Computed values

| formula | symmetry | case | method | remark | result | measured |
|---|---|---|---|---|---|---|
| aqueous Si-Ge scission with HF2⁻ as the etching species (Si(GeH3)(OH)2-GeH3 cluster for SiGe) | - | no further explicit waters, etchant at 1 mol/L, associative path | ωB97M-V/SMD//B3LYP-D4 | this method missed its lab check; with so few waters the separated reactants lie too high, so the etchant seems too reactive | ΔG_RC relative to isolated reactants (T = 25 °C) -3.3 kJ mol⁻¹; activation free energy from the separated reactants to the first transition state (Si–F bond formation) at 25 °C 32.0 kJ mol⁻¹; G(first intermediate, adduct) − G(separated reactants) at 25 °C 11.4 kJ mol⁻¹; Gibbs free energy of TS2 (Si–Ge bond cleavage) relative to the separated reactants at 25 °C 15.3 kJ mol⁻¹; ΔG of the second intermediate vs. separated reactants (bond broken, new group bound to the center, 25 °C) 5.3 kJ mol⁻¹; G(TS3, 2 H transfers) − ΣG(isolated reactants) at 25 °C 5.3 kJ mol⁻¹ | - |
| P21/c Hf0.5Zr0.5O2 with 3.12% of the cations replaced by Ba, charge-balanced by O vacancies at 1.56% site concentration | - | unstressed, disorder represented by a single Zr16Hf15BaO63 quasirandom cell | DFT (LDA) | not checked against measurements | energy referenced to the polar Pca21 structure -27.3 meV per formula unit | - |
| three-coordinated Si dangling-bond site (neighbours: two Si, one O) near the interface of La-doped HfO2/SiO2 on a Si(001) substrate | - | 0.4 Å into the Si from interface 4, the lower (001) face of Si against SiO2, total charge 0, reaction: Si• + H2 → Si-H + H | r2SCAN+rVV10 | one path at one site in one model; the released atom ends up bonded, not free; the same calculation in HSE06 missed its lab check | energy barrier from the initial state to the transition state 1.03 eV; E_TS − E_FS 1.54 eV; energy change of the reaction (products minus reactants) -0.51 eV | - |
| anatase titanium dioxide | - | point defect H(O) | HSE06 + a hydrogenic model with r2SCAN's band mass | the host's gap is unsure; this method missed its lab check | (0/+) defect level above the top of the valence band 3.68 eV; (0/+) defect level below the bottom of the conduction band 0.00 eV | TiO2 (phase not stated): defect level below the conduction band 20 meV (for H, shallow donor) |
| AA-stacked bilayer MoS2 (parallel, AbA AbA) | - | under 8 GPa of vertical compressive stress, atomic planes lettered upward, capitals mark anions | HSE06-D3(BJ) on r2SCAN+rVV10 geometries | not checked against measurements; sensitive to the layer spacing, which this method didn't relax | generalised stacking-fault enthalpy measured from the AbA BcB registry 383.35 meV per unit cell | - |
| gaseous BFI | - | name: fluoroiodoboron | binary-encounter-Bethe (BEB) theory on Hartree-Fock orbitals with an ωB97M-V threshold | not checked against measurements | electron-impact ionisation rate coefficient for Maxwellian electrons at kT = 2 eV 3.7e-16 m³/s; electron-impact ionisation rate coefficient for Maxwellian electrons at kT = 3 eV 2.5e-15 m³/s; electron-impact ionisation rate coefficient for Maxwellian electrons at kT = 5 eV 1.4e-14 m³/s; electron-impact ionisation rate coefficient for Maxwellian electrons at kT = 10 eV 6.3e-14 m³/s | - |
| Rh5Ti3 | Pbam | DFT-r2SCAN optimised structure, c_0 < a_0 < b_0 | PBEsol + Boltzmann transport with a constant mean free path | not checked against measurements | three-axis average of the transverse orbital MR at a field-mean free path product of 100 T nm 2.2 %; three-axis average of the transverse orbital MR at a field-mean free path product of 1000 T nm 43 %; longitudinal orbital MR (three-axis average, field × mean free path = 100 T nm) 0.84 %; longitudinal orbital MR (three-axis average, field × mean free path = 1000 T nm) 16 % | - |
| the reaction Pt(CH3)2(cod)* + H* → Pt(CH3)(cod)* + CH4* on Si-terminated PtSi(011) (axes b < a < c) | - | cod: 1,5-cyclooctadiene | RPBE//rev-vdW-DF2 | - | activation energy relative to the separately adsorbed reactants 0.97 eV | - |
| Mg in place of one Mo atom 3.0 Å below the Mo(100) surface | - | - | BEEF-vdW on rescaled rev-vdW-DF2 geometries | the same calculation in rev-vdW-DF2 missed its lab check on pure metals; reference state: run without spin, though it may be magnetic | segregation energy E_seg with respect to the same type of site at a depth of 4.6 Å (negative if this site is favoured) -0.57 eV | - |
| a-InGaZnO (In:Ga:Zn = 3:1:1) | - | O atom (bonded to 1 In and 2 Ga at 1.86 to 2.28 Å), quenched structure 1, no defects | r2SCAN with semicore states | such values missed their lab check; a learned potential made the glass | nuclear quadrupole coupling constant C_Q of ¹⁷O 5.24 MHz | - |
| gaseous TiF3 | - | name: titanium trifluoride | ωB97M-V without VV10//ωB97X-D3(BJ) | - | total dipole moment 0.01 D | - |
| α-Al2O3 | R-3c | In on Al's site, charge 0 | DFT (r2SCAN) | such values missed their lab check, which had only other elements | Al 2p E_B(defective) − E_B(pristine) in the initial-state picture for an atom 2.8 Å from the defect centre 0.01 eV; initial-state E_B(defective) − E_B(pristine) for Al 2p, averaged over 3 atoms 2.9 Å from the defect center 0.04 eV; initial-state E_B(defective) − E_B(pristine) for Al 2p, averaged over 2 atoms 3.2 Å from the defect center -0.04 eV; Al 2p E_B(defective) − E_B(pristine) in the initial-state picture for an atom 3.7 Å from the defect centre 0.07 eV | - |
| aluminum arsenide (AlAs) | F-43m | S_As at the (110) APB, after in-plane rigid-body translation from the ideal configuration, in the +1 charge state | DFT (r2SCAN) | not checked against measurements; the reference site may not be converged | segregation energy at the site closest to the fault plane (negative = bound) 0.558 eV; minimum segregation energy among sites near the fault, negative if attractive -0.114 eV | - |
| Al0.67Sc0.33N (wurtzite), Zn content 4.17% and Si content 4.17% of cation sites | - | unstressed, disorder represented by a single Al28Sc16Si2Zn2N48 quasirandom cell | r2SCAN+rVV10 | not checked against measurements | cell parameter a 3.257 Å; unit-cell edge c 5.013 Å | - |
| otherwise H-terminated Si(001)-2×1 | - | band of the antisymmetric Si-H stretch of SiH3 bonded to Si (2 modes per cell) at the reacting site after the step Si2H6(g) → Si2H5* + H* (at the two atoms of one dimer (bare Si and bare Si)), cell covering 2.4 square nanometres | r2SCAN+rVV10 | not checked against measurements; this method's intensities are noisy on Si and Ge, and weak ones by twofold or more; the product may have lower forms | absolute IR intensity A per cell (E-field perpendicular to the surface) 72 km/mol | - |
| dissociative electron attachment to gas-phase BCl2(NH2) producing BCl2⁻ and NH2 | - | - | ωB97M-V//ωB97X-D3(BJ) | not checked against measurements | thermochemical onset at 0 K 4.44 eV | - |
| Al_4 cluster adsorbed on Al(111) | - | lowest-energy isomer identified, without surface reaction | RPBE | the same calculation in r2SCAN+rVV10 missed its lab check | energy per atom to break the cluster up completely into isolated adatoms on the surface 0.37 eV; adatom detachment energy (one atom, final state an isolated adatom) 0.54 eV; per-atom energy with the bulk metal as zero 0.34 eV; E_b = (E_slab + n E_atom − E_cluster/slab)/n 2.82 eV; ΔE of fission into supported clusters of size 2 and 2 0.78 eV | - |
| oxygen-deficient ferroelectric o-phase ZrO2 (Pca2_1), uncompensated, O-site vacancy fraction 1.56% | - | fully relaxed Zr32O63 supercell, single-domain, x_1 along the long axis and x_3 along P, with P referenced to fluorite | r2SCAN+rVV10 | not checked against measurements | e33 -1.85 C/m2; e31 -1.58 C/m2; e32 -1.89 C/m2; e15 -0.24 C/m2; e24 0.72 C/m2 | - |
| Ir(111), with a quarter layer of O in fcc hollows (2×2) | - | surface Ir atom (bonded to O and 9 Ir, and to S of the adsorbate; 1.1 Å below the adsorbate-free surface's top heavy atom; one of 2 alike) beside adsorbed atomic S, coverage 0.98 per nm² | RPBE ΔSCF on r2SCAN+rVV10 geometries | - | Fermi-referenced Ir 4f7/2 XPS binding energy calibrated to a single measured peak 60.97 eV; ΔBE(Ir 4f7/2) vs. the substrate peak 0.16 eV | - |
| (2×2) phase of oxygen on Ru(0001) (0.25 monolayer, threefold hcp sites) after fluorine adsorption to a coverage of 4.0 atoms nm⁻² | - | reaction 1/2 F2(g) → F(surface), simulation cell with a 1.01 nm² cross-section parallel to the surface | r2SCAN+rVV10 | this method missed its lab check | mean energy change of the reaction on going from zero to this coverage -3.18 eV | - |
| gas-phase dissociation PH2(OiPr)⁺ → PH(OiPr)⁺ + H | - | - | ωB97M-V//ωB97X-D3(BJ) | not checked against measurements | dissociation energy at 0 K 2.14 eV | - |
| SiBr2I2/C54-TiSi2(111) (Si-terminated) | - | - | RPBE//rev-vdW-DF2 | the same calculation in rev-vdW-DF2 missed its lab check | energy of adsorption (negative = exothermic) 0.39 eV; reaction energy of formation from gaseous HBr, SiH4, HI and H2 -2.08 eV | - |
| gaseous [Al(OEt)3]2 | - | - | PBE0-D3(BJ) | - | permanent dipole moment 0.13 D; HOMO level -7.38 eV; calculated ε_LUMO − ε_HOMO 7.14 eV; vibrational zero-point energy 1123.0 kJ mol⁻¹; S°_298 775 J/(mol K); harmonic IR peak position of the most intense band 1210 cm-1 | - |
| tantalum carbide (TaC) | Fm-3m | Mn diffusion by exchange with a vacancy, substitutional on the C site, paired with V_C | DFT (r2SCAN) | this method missed its lab check | Q at fixed vacancy concentration 1.99 eV | - |